{"formula": "LaCr₆S₈", "sg": "R3̄", "case": "Se_S (3-fold site), site fraction 1/16", "xc": "PET-MAD-S 1.6 (machine-learned potential)", "substitution energy [eV]": 0.91}
{"formula": "In4GaP2As3", "sg": "P1", "case": "N substituting for P (next to 1 Ga and 3 In), 1 in 6", "xc": "PBEsol+D3(BJ)", "remark": "doubtful: it includes the strain energy of another functional's geometry", "substitution energy [eV]": 0.39}
{"formula": "Ca₂AgAl₇", "sg": "C222", "case": "Cd_Al (site 4 of 5), site fraction 1/21", "xc": "DFT (r2SCAN)", "remark": "doubtful: it includes the strain energy of another functional's geometry", "substitution energy [eV]": 0.07}
{"formula": "Pb3S2Te", "sg": "P-1", "case": "Br substituting for Te, 1 in 4", "xc": "r²SCAN+rVV10", "remark": "doubtful: it includes the strain energy of another functional's geometry", "substitution energy [eV]": -0.45}
{"formula": "Cd₅HgS₄Te₂", "sg": "P1", "case": "Se_S (site 3 of 4), site fraction 1/16", "xc": "r²SCAN+SOC", "remark": "doubtful: it includes the strain energy of another functional's geometry", "substitution energy [eV]": 0.07}
{"formula": "HgZn₅S₅Se", "sg": "P3m1", "case": "Te_S (site 5 of 5), site fraction 1/20", "xc": "DFT (PBEsol)", "substitution energy [eV]": 1.17}
{"formula": "La₄PtSeS₂", "sg": "P2/m", "case": "N_S (site 1 of 2), site fraction 1/8", "xc": "SCAN+rVV10", "remark": "doubtful: it includes the strain energy of another functional's geometry", "substitution energy [eV]": 2.22}
{"formula": "Sn₃Sb₂Se₆", "sg": "P3̄1m", "case": "Al_Sn (site 2 of 2), site fraction 1/9", "xc": "MS-B86bl", "remark": "doubtful: it includes the strain energy of another functional's geometry", "substitution energy [eV]": 0.07}
{"formula": "Ti₃Cu₄", "sg": "I4/mmm", "case": "W_Ti (10-fold site), site fraction 1/15", "xc": "DFT (PBEsol)", "substitution energy [eV]": 1.51}
{"formula": "Ti₃TaGa₂N₂", "sg": "P3m1", "case": "Sn_Ti (site 2 of 3), site fraction 1/12", "xc": "DFT (PBEsol)", "substitution energy [eV]": 4.38}
{"formula": "brownmillerite-type C2A", "case": "Ta_Ca, site fraction 1/8", "xc": "BEEF-vdW", "remark": "doubtful: it includes the strain energy of another functional's geometry", "substitution energy [eV]": 6.50}
{"formula": "La₄Te₇", "sg": "Cmm2", "case": "Br_Te (5-fold site), site fraction 1/21", "xc": "DFT (PBEsol)", "remark": "doubtful", "substitution energy [eV]": -0.50}
{"formula": "BaRh₂P₂", "sg": "I4/mmm", "case": "Ir_Rh, site fraction 1/10", "xc": "DFT (r2SCAN)", "substitution energy [eV]": 0.24}
{"formula": "MoO₂ (molybdenum(IV) oxide)", "sg": "Fm3̄m", "case": "P_O, site fraction 1/32", "xc": "DFT (r2SCAN)", "substitution energy [eV]": 7.15}
{"formula": "Ta₂NbWSe₈", "sg": "Pmm2", "case": "N_Se (next to 1 Ta and 2 W), site fraction 1/16", "xc": "r²SCAN+rVV10", "substitution energy [eV]": 1.03}
{"formula": "Sr₃Rh₂Zn", "sg": "R3̄c", "case": "Ca_Sr, site fraction 1/12", "xc": "hybrid DFT (HSE06)", "substitution energy [eV]": -0.07}